H2* → 2 H* on Al/Rh-terminated RhAl(110) at 6.9 Cl nm⁻² precoverage, surface cell area 1.01 nm² | RPBE//rev-vdW-DF2 (remark: any barrier to entering the layer is left out) | energy of the transition state relative to the gas-phase reactant: -0.06 eV
outward diffusion of C at the ferromagnetic Ni(111) surface, 2.1 C atoms/nm², from its most stable site up to 2.15 Å deep to that on the surface | rev-vdW-DF2 (remark: this method missed its lab check) | overall barrier (without zero-point energy): 1.30 eV | zero-point correction to the barrier: -0.02 eV | rate prefactor (300 °C): 7.9e+12 s⁻¹
the gas-phase protolysis TaH3Cl2 + H2 → TaH4Cl + HCl | ωB97M-V//ωB97X-D3(BJ) (remark: this method missed its lab check on transition metals' reaction enthalpies) | reaction enthalpy at 298 K: 190.6 kJ/mol | Gibbs energy of reaction at 100 °C and 1 bar: 179.3 kJ/mol | Gibbs energy of reaction at 200 °C and 1 bar: 176.3 kJ/mol | Gibbs energy of reaction at 300 °C and 1 bar: 173.5 kJ/mol | Gibbs energy of reaction at 400 °C and 1 bar: 170.7 kJ/mol
(33-65) TB in TaN (WC structure) | r2SCAN (remark: not checked against measurements; a lower structure may exist) | grain boundary energy: 3.365 J/m² | excess volume per area: 0.81 Å
α-cristobalite SiO2(101) slab with single (Q3) silanols at a coverage of 4.9 nm⁻², C atom (in C5H14OSbSiTe; bonded to 3 H and Si; one of 3 alike) of the adsorbed product of the step O-Sb(OEt)2* + Te(SiMe3)2 → O-Sb(OEt)(Te(SiMe3))* + SiMe3(OEt) (earlier: Sb(OEt)3 binds at O-H and loses OEt as EtOH), coverage 0.61 × 10¹⁴ cm⁻² | r2SCAN on r2SCAN+rVV10 geometries (remark: the product may have lower forms; less sure, as electrons probably drifted into a level that the hole pulls down) | Bader charge of C (with the core hole, counting its charge): -1.40 e | adsorbate's gain of Bader electrons with the core hole (which overstates the charge transfer): 0.07
amorphous Ga-Zn oxide (Ga:Zn = 1:1), Ga atom (bonded to 5 O; 3.78 Å from the defect) at an O vacancy holding one H (charge +1; as H on metal; the missing O was bonded to 2 Ga and 1 Zn; nearest metals Ga at 1.8 Å, Ga at 2.7 Å, Zn at 3.0 Å, Zn at 3.5 Å and Ga at 3.6 Å) | r2SCAN (remark: such values missed their lab check; a learned potential made the glass) | quadrupole coupling C_Q of ⁷¹Ga: -20.0 MHz | field-gradient asymmetry η: 0.47
wurtzite gallium(III) nitride (P6_3mc, no. 186), pair made of Li on the Ga site and F on the N site (Li_Ga–F_N), charge +1, spin 1/2, about Cs symmetry, nucleus: Ga with 4 N at 1.93 to 1.94 Å, 1.94 Å from the atom with the most spin | DD-PBE0 on HSE06 geometries (remark: the isotropic part lacks core polarization) | isotropic ⁶⁹Ga hyperfine coupling a: -101 MHz | axial ⁶⁹Ga hyperfine coupling b (A∥ = a + 2b): 1.62 MHz
lone Co adatom on the Si-alloyed Ta(110) surface, with Si in 25% of top-layer sites | PBEsol (remark: the same calculation in r2SCAN+rVV10 missed its lab check on metal adatoms; the adatom is metastable, as it's lower once it enters or rearranges the surface; probably depends on the cell's size; the added element's arrangement is assumed) | adsorption energy from the free atom (negative if bound): -5.826 eV
P on Si's site with added H near the interface of SiO2 on Si0.75Ge0.25(001) strained to Si, d_int = 3.5 Å (in Si0.75Ge0.25, from interface #1) | HSE06 (remark: one site in one model; the passivant doesn't stay bonded at the defect; this method missed its lab check) | transition level above valence band of Si0.75Ge0.25 (+2/0): 0.09 eV
rutile stannic oxide (P4_2/mnm, no. 136), Cr on the Sn site (Cr_Sn), charge +1, spin 1/2, about D2h symmetry, nucleus: Sn with 6 O at 2.06 to 2.09 Å, 5.87 Å from the atom with the most spin, mean of 4 alike | HSE06 (remark: the ground state is unsure) | net spin on the atom (in its Voronoi cell): 0.000 electrons
a-Nb2O5, reaction Nb-O + HF → Nb-F + H-O of one molecule with one Nb-O bond, single reaction site picked for a low TS: breaking bond 1.79 Å, first shell of attacked Nb 6 O, first shell of leaving O 2 Nb, angle at leaving atom 144° | r2SCAN+rVV10 (remark: a learned potential made the glass) | calculated gap of the cell at Γ (before the molecule comes): 3.30 eV
a-In–Ga–Zn–O with cation ratio In:Ga:Zn = 3:1:1, Ga atom (bonded to 4 O; 2.52 Å from the defect) at interstitial H (charge -1; as a hydroxyl; nearest metals Ga at 2.5 Å, In at 2.7 Å, Ga at 2.7 Å, In at 2.9 Å and Ga at 3.1 Å) | r2SCAN (remark: not checked against measurements; a learned potential made the glass; it may ionize in a larger cell; metals trap two of the electrons, and in HSE06 such forms are almost never as stable as charge +1; includes a lasting rearrangement of the glass; without the cell's charged background, about 0.2 eV higher per unit of positive charge; with the core hole its sign may differ) | initial-state Ga 1s binding-energy shift (relative to its element's mean in the defect-free film): -0.29 eV | initial-state Ga 1s binding-energy shift (relative to the same atom without the defect): -0.20 eV